DFT results

F-43m InP host with mercury incorporated at 3.12% of the indium lattice positions (6.1×10²⁰ cm⁻³), ordered doping with neutral centers, lattice parameters constrained to undoped r2SCAN+rVV10 values, excluding spin-orbit coupling
functional: LAK on r²SCAN geometries
remark: not checked against measurements
valence band maximum relative to the Fermi level: 0.149 eV
distance of the Fermi level below the bottom of the conduction band: 1.649 eV

niobium [Im-3m], interstitial N (N_{i}), 108-atom host supercell
functional: DFT (r2SCAN)
N Bader charge: -1.71 e
shortest nitrogen-niobium distance: 2.04 Å
N coordination number (CN): 6
trace of the relaxation volume tensor: 7.1 Å3
minimum principal value of the elastic dipole tensor Pij: 5.5 eV
middle eigenvalue of the elastic dipole Pij: 5.5 eV

reaction Sc(Me-amd)Cp2* → Sc(cyclo[CCHCHCHCH])(Me-amd)(Cp)* + H* on Al/Sc-terminated Al3Sc(111) precovered with 6.9 H per nm², 2.03 nm² cell, Me-amd: N,N'-dimethylacetamidinate
functional: RPBE//rev-vdW-DF2
remark: the surface itself rearranges; the search may have missed a lower arrangement of the layer; the reactant is unbound in this method, so this means little
reaction barrier measured from the adsorbed reactant: 1.52 eV

InGaZnO4 in the R3m structure with 11.1% Sc occupancy of the Zn positions (dopant density 1.4×10²¹ cm⁻³), Ga and Zn ordered into separate layers, periodic impurities in the neutral charge state, lattice vectors from r2SCAN before doping, SOC off
functional: LAK on r²SCAN geometries
remark: not checked against measurements
VBM shift upon doping, with host-core alignment: -0.170 eV
unfolded weight at the valence band edge Ev: 78 %
fraction of the valence band edge state on scandium: 0.6 %
ΔE_CBM (doped minus undoped, host cores aligned): 0.021 eV
unfolded weight at the conduction band edge Ec: 99 %
proportion of the CBM wavefunction residing on Sc: 0.8 %

wurtzite AlN [P63mc], Ga on Al's site next to interstitial N, charge +1, spin 1, about Cs symmetry
functional: hybrid DFT (HSE06)
remark: such values missed their lab check; not corrected for spin contamination; values under 150 MHz may be the supercell's
spin-spin contribution to the zero-field splitting D: 18750 MHz
unsigned ZFS E value (electron spin dipolar term only): 25 MHz

a-In-Zn-O (cation ratio In:Zn = 5:1), O atom (neighbours In at 2.11 Å (which has 4 O), In at 2.15 Å (6 O), In at 2.18 Å (5 O), In at 2.38 Å (6 O)), melt-quench model no. 1, without defects, 1 eV smearing, energy calibration from the experimental ZnO peak position
functional: r²SCAN with a full core hole
remark: such values missed their lab check; a learned potential made the glass
O K-edge onset energy (σ = 0.25 Mb): 531.86 eV
O K-edge XAS centroid (528–548 eV): 538.33 eV
X-ray absorption peak energy Ep (O K edge, 1st of 2 peaks): 534.0 eV
O K-edge NEXAFS peak energy (2nd peak out of 2): 536.5 eV

Si2Cl6 adsorbed on Si-terminated IrSi(011) (axes b < a < c) precovered with 5.1 F per nm², 1.57 nm² cell
functional: optB88-vdW//rev-vdW-DF2
remark: the same calculation in rev-vdW-DF2 missed its lab check on clean surfaces
chemisorption or physisorption energy (negative if bound): -0.76 eV
change in adsorption energy relative to the clean surface (positive = weaker binding): -0.04 eV

cobalt disilicide [Fm-3m], interstitial In diffusion
functional: optB86b-vdW on r²SCAN geometries
remark: not checked against measurements
Em (3D): 2.41 eV
formation energy of the highest transition state for In migration, referenced to bulk In: 5.70 eV
energy of the true interstitial relative to the lowest-energy configuration, in which it occupies a host site: 1.45 eV
Em for the direct interstitial mechanism, solute never residing on a host site: 2.94 eV

the transition state of the gas-phase protolysis Ta((CH3)3CN)(N(CH3)2)3 + CH3CH(CH3)OH → Ta(CH3CH(CH3)O)((CH3)3CN)(N(CH3)2)2 + HN(CH3)2, singlet path
functional: ωB97X-D3(BJ)
Ta···N separation in the bond undergoing cleavage: 2.17 Å
Ta-N Mayer bond order (breaking bond): 0.71
H···O separation in the bond undergoing cleavage: 1.12 Å
H-O Mayer bond order (breaking bond): 0.60
bond-forming Ta···O distance: 2.26 Å
Mayer bond order (MBO) of the Ta–O bond being formed: 0.45

vanadium disilicide [P6_222], interstitial N (N_{i}), lowest-energy site, N coordinated by 2 Si and 3 V, relative to gas-phase N2
functional: r²SCAN+rVV10 on rescaled r²SCAN geometries
remark: not checked against measurements
energy of solution ΔE_sol (ZPE not included): 1.65 eV
impurity solution energy after r2SCAN zero-point correction: 1.70 eV

GaN [P63mc], Be on Ga's site at the threading screw (c-type) dislocation, Burgers vector [0001], line along [0001], lowest core structure found, one defect per 10.4 Å of line
functional: HSE06 on r²SCAN geometries
remark: the same calculation in r2SCAN missed its lab check in Si; the core shifts or is rebuilt, so it depends on the defects' spacing
binding energy to the dislocation (positive = attractive) for a mid-gap Fermi level, charge state +1 at the core and -1 in the bulk: 1.98 eV
segregation energy to the dislocation for charge state -1, sign chosen so that positive means attraction: 1.28 eV

β-Ga2O3 [C2/m], Au on Ga's site, on the Ga site with 6 O neighbours at a mean 2.00 Å, net spin 0 μB at charge 0 and 1 μB at charge -1
functional: DD-r²SCAN
generalised configuration coordinate offset ΔQ between the 0 and -1 charge states: 2.53 amu^½ Å
max. atomic displacement, 0/-1: 0.22 Å

a-In-Zn-O (cation ratio In:Zn = 1:1), Zn atom (bonded to 4 O; 3.65 Å from the defect) at an O vacancy holding one H (charge +1; as H on metal; the missing O was bonded to 1 In and 2 Zn; nearest metals Zn at 1.8 Å, In at 2.1 Å, Zn at 2.4 Å, Zn at 3.4 Å and Zn at 3.5 Å)
functional: DFT (r2SCAN)
remark: such values missed their lab check; a learned potential made the glass; the structure isn't a minimum in HSE06
⁶⁷Zn C_Q: -25.9 MHz
quadrupolar asymmetry parameter ηQ: 0.48

amorphous In-Ga-Zn oxide (In:Ga:Zn = 3:2:1), O atom (bonded to 3 In and 1 Ga; 3.96 Å from the defect) at an O vacancy (charge +2; the missing O was bonded to 3 In and 1 Zn; nearest metals In at 2.3 Å, In at 2.3 Å, Zn at 2.5 Å, In at 2.5 Å and Ga at 3.4 Å)
functional: DFT (r2SCAN)
remark: not checked against measurements; a learned potential made the glass; includes a lasting rearrangement of the glass; without the cell's charged background, about 0.2 eV higher per unit of positive charge; with the core hole its sign may differ
O 1s binding energy shift in the initial-state approximation, relative to the O mean in the pristine film: 0.52 eV
initial-state ΔBE(O 1s) vs. the same atom without the defect: 0.21 eV

4H-silicon carbide, substitutional Be impurity at the C site (Be_{C}), 4H polytype, charge -1, spin 1/2, on the quasi-cubic site of C, about Cs symmetry, nucleus: Si with 4 C at 1.88 to 1.90 Å, 4.76 Å from the atom with the most spin, mean of 2 alike
functional: r²SCAN on HSE06 geometries
remark: rough, as it's sensitive to the k-mesh; the isotropic part lacks core polarization
isotropic hyperfine interaction with the ²⁹Si nucleus: -5.95 MHz
A_dip(²⁹Si) (A∥ = A_iso + 2A_dip): -2.72 MHz

calcium fluoride [Fm-3m], interstitial Cr (Cr_{i})
functional: DD-RSH-CAM
remark: a lower state may be missing; this method missed its lab check on levels
full width at half maximum of the emission band at 300 K for electron capture at charge +3: 1.11 eV

surface step WCl5* + H* → WCl4* + HCl* on the Si-terminated (112) surface of tetragonal WSi2 with 7.2 pre-adsorbed H per nm², 1.24 nm² of surface per periodic cell
functional: harmonic transition-state theory on optB88-vdW//rev-vdW-DF2
remark: the same calculation in rev-vdW-DF2 missed its lab check on clean surfaces' barriers; the layer rearranges into a higher form than its reference, and a lower one may exist; the barrier may be too low, as DFT didn't follow the whole path; DFT didn't follow the whole path; may be too fast, as any rise to the separated fragments isn't counted
log10 of the site-normalized forward rate constant in s⁻¹ at unit coverages, 200 °C: -1.0
log10 of the site-normalized forward rate constant in s⁻¹ at unit coverages, 300 °C: 1.5
log10 of the site-normalized forward rate constant in s⁻¹ at unit coverages, 400 °C: 3.2

one Cl atom replacing one O atom in a-InGaZnO4 at a reduced density of 5.24 g/cm³, at an O site with original Ga–O bonds of 1.86 and 1.90 Å and Zn–O bonds of 2.03 and 2.27 Å
functional: HISS
remark: a learned potential made the glass; not checked against measurements; one site in one model; it settled at another place or with other bonds; includes a lasting rearrangement of the glass
Fermi level, counted upwards from the conduction band minimum, at which the ion takes two electrons and parts into a neutral O vacancy and a distant ion (charge +1): 0.26 eV

α-cristobalite SiO2(101) with a single-silanol surface concentration of 4.9 × 10¹⁴ cm⁻², reaction In-O-H* + AlMe3 → In-O-AlMe2* + CH4 (next cycle's ligand exchange; following O-H* + InMe3 → O-InMe2* + CH4 and then O-InMe2* + H2O → O-InMe(OH)* + CH4 and then O-InMe(OH)* + H2O → O-In(OH)2* + CH4; the grafted In is bonded to one O and one OH of the surface), calculated in a cell of 1.63 square nanometers
functional: HSE06-D3(BJ)//r²SCAN+rVV10
remark: r2SCAN+rVV10 missed its lab check on barriers; the barrier counts from a state in which a bond has already changed; the starting surface has a lower form
ΔE‡ relative to separated reactants: -1.12 eV
reverse barrier, transition-state energy minus that of an intermediate: 1.46 eV

near-interface V_O, SiO2 on the polar faces of Al0.25Ga0.75N, 5.9 Å into the amorphous SiO2 from interface 1, the metal face, (0001), of Al0.25Ga0.75N against SiO2, total charge 0, reaction: among the atoms of Si-Si + H2, a step that breaks H-H and forms Si-H and Si-H
functional: hybrid DFT (HSE06)
remark: one path at one site in one model; a more direct path may be much lower; may include a change elsewhere in the stack; not checked against measurements
back-reaction barrier, Eb,rev: 4.56 eV

Bi located at the Σ5 (001) twist grain boundary of bcc Mo, one solute per 0.99 nm² of boundary area
functional: DFT (PBEsol)
remark: only its sign in r2SCAN was checked against measurements
change in Griffith work of interfacial separation per solute atom (Rice-Wang, negative if embrittling), solute kept at the site where cleavage finds it: -2.38 eV

solid Os(C9H12)(acac)2 (C9H12 has SMILES C1=CC2CC=CC(C1)C2), molecular crystal, space group P-1, 2 formula units per primitive cell, hypothetical packing copied from the Ru analogue
functional: r²SCAN-D4//rev-vdW-DF2
remark: the same calculation in rev-vdW-DF2 missed its lab check on differences between like compounds; melting and decomposition are ignored; this method overstates metal-organics' vapor pressures, on average over tenfold
decadic logarithm of the saturation pressure p_sat in Pa at 25 °C: -2.9
decadic logarithm of the saturation pressure p_sat in Pa at 125 °C: 2.3
decadic logarithm of the saturation pressure p_sat in Pa at 175 °C: 4.0
decadic logarithm of the saturation pressure p_sat in Pa at 225 °C: 5.3
solid–vapour equilibrium temperature at 1 Torr: 394 K

N on O's site in amorphous Ga-Zn oxide (Ga:Zn = 2:1), at an O site originally bonded to Ga at 1.80 Å, Ga at 1.84 Å, Zn at 2.13 Å
functional: DD-PBE0
remark: a learned potential made the glass; not checked against measurements, and a related check on crystals missed; a single hole may be bound too weakly; one site in one model; includes a lasting rearrangement of the glass
E_CBM - E(1+/0): 2.03 eV
E_CBM - E(0/1-): 1.89 eV
E(1+/0) - E_VBM: 2.20 eV
E(0/1-) - E_VBM: 2.35 eV

Hf0.5Zr0.5O2, tetragonal, S.G. P42/nmc, lattice-matched to the polar phase's (101) plane under +2% biaxial strain, own minimum-energy orientation, cation disorder from a single Hf16Zr16O64 SQS
functional: HSE06 on r²SCAN+rVV10 geometries
remark: not checked against measurements; the tetragonal cell is distorted, and is tetragonal only on average
calculated band gap Eg: 6.0 eV